First-principles data

We ran RPBE on dangling bond on a silicon atom with two Si and one O nearest neighbors, in the vicinity of the interface of the Si(001)/SiO2/HfO2 stack (0.5 Å into the Si from interface 4, the lower (001) face of Si against SiO2, total charge 0, reaction: Si-H + H2S → Si-SH + H2) (remark: one path at one site in one model; the products have a lower arrangement; not checked against measurements) and found that its E_FS relative to isolated neutral passivated site + H2S(g) is 0.79 eV.